binary-encounter-Bethe (BEB) theory on G0W0 levels//ωB97X-D3(BJ) predicts that gaseous IrS3 (name: iridium trisulfide) (remark: not checked against measurements; spin-contaminated) has a total electron-impact ionization cross section at the peak of 17.4 Å² and a position of the maximum in the electron ionisation cross-section of 64 eV.
binary-encounter-Bethe (BEB) theory on G0W0 levels//ωB97X-D3(BJ) predicts that gaseous ZnMe(NC4H8) (name: methyl(pyrrolidino)zinc) (remark: this method missed its lab check) has a total electron-impact ionization cross section at the peak of 19.7 Å².
binary-encounter-Bethe (BEB) theory on G0W0 levels//ωB97X-D3(BJ) gives gaseous GeH2F2 (name: difluorogermane) (remark: this method missed its lab check) a total electron-impact ionization cross section at the peak of 5.83 Å².
binary-encounter-Bethe (BEB) theory on G0W0 levels//ωB97X-D3(BJ) predicts that gaseous SeCl2 (name: selenium dichloride) (remark: this method missed its lab check) has a total electron-impact ionization cross section at the peak of 11.1 Å².
binary-encounter-Bethe (BEB) theory on G0W0 levels//ωB97X-D3(BJ) gives gaseous OsMe4 (name: tetramethylosmium) (remark: not checked against measurements) a total electron-impact ionization cross section at the peak of 22.0 Å² and a position of the maximum in the electron ionisation cross-section of 67 eV.
binary-encounter-Bethe (BEB) theory on G0W0 levels//ωB97X-D3(BJ) gives gaseous LaCp2Br (name: bromobis(cyclopentadienyl)lanthanum) (remark: not checked against measurements) a total electron-impact ionization cross section at the peak of 34.3 Å² and a position of the maximum in the electron ionisation cross-section of 68 eV.
binary-encounter-Bethe (BEB) theory on G0W0 levels//ωB97X-D3(BJ) gives gaseous Ti(OiPr)4 (name: tetraisopropoxotitanium (TTIP)) (remark: not checked against measurements) a total electron-impact ionization cross section at the peak of 46.5 Å² and a position of the maximum in the electron ionisation cross-section of 78 eV.
binary-encounter-Bethe (BEB) theory on G0W0 levels//ωB97X-D3(BJ) predicts that gaseous ZrEtCl3 (name: trichloro(ethyl)zirconium) (remark: not checked against measurements) has a total electron-impact ionization cross section at the peak of 20.5 Å² and a position of the maximum in the electron ionisation cross-section of 70 eV.
binary-encounter-Bethe (BEB) theory on G0W0 levels//ωB97X-D3(BJ) predicts that gaseous PdCp(NH2) (name: amido(cyclopentadienyl)palladium) (remark: not checked against measurements) has a total electron-impact ionization cross section at the peak of 22.3 Å² and a position of the maximum in the electron ionisation cross-section of 74 eV.
binary-encounter-Bethe (BEB) theory on G0W0 levels//ωB97X-D3(BJ) gives gaseous ZrCl4(PMe3) (name: tetrachloro(trimethylphosphine)zirconium) (remark: not checked against measurements) a total electron-impact ionization cross section at the peak of 31.3 Å² and a position of the maximum in the electron ionisation cross-section of 68 eV.
binary-encounter-Bethe (BEB) theory on Hartree-Fock orbitals with an ωB97M-V threshold predicts that gaseous AlMe2(acac) (name: (acetylacetonato)dimethylaluminium) (remark: this method missed its lab check) has a total electron-impact ionization cross section at the peak of 22.0 Å².
binary-encounter-Bethe (BEB) theory on Hartree-Fock orbitals with an ωB97M-V threshold predicts that gaseous GeH2(py) (name: dihydrido(pyridine)germanium) (remark: this method missed its lab check) has a total electron-impact ionization cross section at the peak of 16.6 Å².
binary-encounter-Bethe (BEB) theory on Hartree-Fock orbitals with an ωB97M-V threshold predicts that gaseous CoCp(CO)(NCMe) (name: (acetonitrile)(carbonyl)(cyclopentadienyl)cobalt) (remark: not checked against measurements; its ionization threshold is unsure; a ground state's spin is unsure) has a total electron-impact ionization cross section at the peak of 23.0 Å² and a position of the maximum in the electron ionisation cross-section of 84 eV.
binary-encounter-Bethe (BEB) theory on G0W0 levels//ωB97X-D3(BJ) gives gaseous Si(NHSiMe3) (name: (trimethylsilylamido)silicon) (remark: this method missed its lab check) a total electron-impact ionization cross section at the peak of 19.5 Å².
binary-encounter-Bethe (BEB) theory on G0W0 levels//ωB97X-D3(BJ) predicts that gaseous Sn(OtBu)3 (name: tris(tert-butoxo)tin) (remark: this method missed its lab check) has a total electron-impact ionization cross section at the peak of 44.9 Å².
binary-encounter-Bethe (BEB) theory on Hartree-Fock orbitals with an ωB97M-V threshold predicts that gaseous Sn(allyl)2 (name: bis(allyl)tin) (remark: this method missed its lab check) has a total electron-impact ionization cross section at the peak of 19.4 Å².
binary-encounter-Bethe (BEB) theory on G0W0 levels//ωB97X-D3(BJ) predicts that gaseous AlMe(NMe3) (name: methyl(trimethylamine)aluminium) (remark: this method missed its lab check) has a total electron-impact ionization cross section at the peak of 19.3 Å².
binary-encounter-Bethe (BEB) theory on Hartree-Fock orbitals with an ωB97M-V threshold predicts that gaseous InH2(hmds) (name: (bis(trimethylsilyl)amido)dihydridoindium) (remark: this method missed its lab check) has a total electron-impact ionization cross section at the peak of 29.8 Å².
binary-encounter-Bethe (BEB) theory on Hartree-Fock orbitals with an ωB97M-V threshold predicts that gaseous SiF2(OSiH3) (name: difluoro(siloxo)silicon) (remark: this method missed its lab check) has a total electron-impact ionization cross section at the peak of 8.96 Å².
binary-encounter-Bethe (BEB) theory on G0W0 levels//ωB97X-D3(BJ) gives gaseous Al(NMe2)3 (name: tris(dimethylamido)aluminium) (remark: this method missed its lab check) a total electron-impact ionization cross section at the peak of 29.3 Å².
binary-encounter-Bethe (BEB) theory on Hartree-Fock orbitals with an ωB97M-V threshold predicts that gaseous TeOBr2 (name: dibromooxotellurium) (remark: this method missed its lab check) has a total electron-impact ionization cross section at the peak of 12.7 Å².
binary-encounter-Bethe (BEB) theory on Hartree-Fock orbitals with an ωB97M-V threshold predicts that gaseous TeCl(NCO) (name: chloro(isocyanato)tellurium) (remark: this method missed its lab check) has a total electron-impact ionization cross section at the peak of 11.3 Å².
binary-encounter-Bethe (BEB) theory on Hartree-Fock orbitals with an ωB97M-V threshold gives gaseous InHEt2 (name: diethylhydridoindium) (remark: this method missed its lab check) a total electron-impact ionization cross section at the peak of 15.9 Å².
binary-encounter-Bethe (BEB) theory on G0W0 levels//ωB97X-D3(BJ) predicts that gaseous HfBr(NMe2)2 (name: bromobis(dimethylamido)hafnium) (remark: not checked against measurements) has a total electron-impact ionization cross section at the peak of 27.0 Å² and a position of the maximum in the electron ionisation cross-section of 68 eV.
binary-encounter-Bethe (BEB) theory on G0W0 levels//ωB97X-D3(BJ) gives gaseous RuHCl3 (name: trichlorohydridoruthenium) (remark: not checked against measurements; a ground state's spin is unsure) a total electron-impact ionization cross section at the peak of 16.1 Å² and a position of the maximum in the electron ionisation cross-section of 72 eV.
binary-encounter-Bethe (BEB) theory on G0W0 levels//ωB97X-D3(BJ) gives gaseous ZrCl3(NC4H8) (name: trichloro(pyrrolidino)zirconium) (remark: not checked against measurements) a total electron-impact ionization cross section at the peak of 27.4 Å² and a position of the maximum in the electron ionisation cross-section of 72 eV.
binary-encounter-Bethe (BEB) theory on G0W0 levels//ωB97X-D3(BJ) gives gaseous GeH2(thf) (name: dihydrido(tetrahydrofuran)germanium) (remark: this method missed its lab check) a total electron-impact ionization cross section at the peak of 17.5 Å².
binary-encounter-Bethe (BEB) theory on Hartree-Fock orbitals with an ωB97M-V threshold predicts that gaseous MoO2(NH2)(iPr-amd) (name: amido(N,N'-diisopropylacetamidinato)dioxomolybdenum) (remark: not checked against measurements) has a total electron-impact ionization cross section at the peak of 32.0 Å² and a position of the maximum in the electron ionisation cross-section of 82 eV.
binary-encounter-Bethe (BEB) theory on G0W0 levels//ωB97X-D3(BJ) predicts that gaseous SiF(NH2)2 (name: diamidofluorosilicon) (remark: this method missed its lab check) has a total electron-impact ionization cross section at the peak of 9.60 Å².
binary-encounter-Bethe (BEB) theory on G0W0 levels//ωB97X-D3(BJ) gives gaseous CClI3 (name: chlorotriiodomethane) (remark: this method missed its lab check) a total electron-impact ionization cross section at the peak of 21.8 Å².
binary-encounter-Bethe (BEB) theory on G0W0 levels//ωB97X-D3(BJ) gives gaseous SiMe(OH)2 (name: dihydroxo(methyl)silicon) (remark: this method missed its lab check) a total electron-impact ionization cross section at the peak of 10.3 Å².
binary-encounter-Bethe (BEB) theory on Hartree-Fock orbitals with an ωB97M-V threshold gives gaseous Zn(OH)(acac) (name: (acetylacetonato)(hydroxo)zinc) (remark: this method missed its lab check) a total electron-impact ionization cross section at the peak of 17.1 Å².